First-principles data

Calculations on RaNp2F11 in No. 72 with r2SCAN+U yield a NN Np–F separation of 2.11 Å and a NN Ra–F separation of 2.75 Å.

With r2SCAN+U+rVV10 shifted to the HSE06 gap, we obtain for Rb2WBr5Cl in No. 42 a theoretical absorption onset energy minus bandgap of 0.70 eV, a direct-transition absorption onset at α = 10 × 10⁴ cm⁻¹ of 3.40 eV, an absorption coefficient at 589 nm from direct transitions of 4.5 per μm and a maximum theoretical PV efficiency for a 0.5-micrometer-thick absorber (direct absorption only) of 17.5 %.

Calculations on Ag2F5 in No. 12 with r2SCAN yield an average Ag Bader charge of 1.44 e and an average F Bader charge of -0.58 e.

Calculations on BaZnTeO5 in No. 15 with r2SCAN yield a NN Te–O separation of 1.92 Å, a NN Zn–O separation of 1.95 Å and a NN Ba–O separation of 2.65 Å.

Calculations on RbNb(AsO4)2 in No. 12 with r2SCAN yield a NN As–O separation of 1.62 Å, a NN Nb–O separation of 1.94 Å and a NN Rb–O separation of 2.98 Å.

With r2SCAN, we obtain for YbIrF7 in No. 4 an unsigned on-site spin magnetic moment (Yb, w/ SOC) of 0.84 μ_B and a total spin moment (SOC included) of 1.73 μB per formula unit.

With r2SCAN, we obtain for BaCaAgF7 in No. 14 a NN Ag–F separation of 2.06 Å, a NN Ca–F separation of 2.20 Å and a NN Ba–F separation of 2.60 Å.

Calculations on Ca2PbOsO6 in R3 with r2SCAN yield a mean Ca Bader volume of 12.0 Å³, a mean Pb Bader volume of 21.9 Å³, a mean Os Bader volume of 10.5 Å³ and a mean O Bader volume of 14.6 Å³.

Calculations on Ag3Au6Ga in P21/m with r2SCAN yield an electric field gradient Vzz at Ga of -4.59 ×10²¹ V/m², an EFG asymmetry (Ga) of 0.54, a magnitude of e²qQ/h at the Ga site of 19.0 MHz and a highest Ga NQR frequency of 9.93 MHz.

Calculations on Cs2K2TeO5 in No. 136 with r2SCAN + spin-orbit coupling yield a magnitude of the valence-band spin splitting of 0.00 meV, a spin-splitting coefficient αVB of 0.00 eV Å, a SOC-induced conduction-band spin splitting of 0.00 meV and a conduction-band spin-splitting coefficient α of 0.00 eV Å.

With r2SCAN+rVV10, we obtain for BiAlS in No. 12 a real part of the dielectric constant at a wavelength of 633 nm of 4.0 and a dielectric loss factor ε″ at 633 nm wavelength of 0.42.

Calculations on Pd5Pt2Zn4 in No. 12 with r2SCAN yield an enthalpy of formation of -0.44 eV atom⁻¹.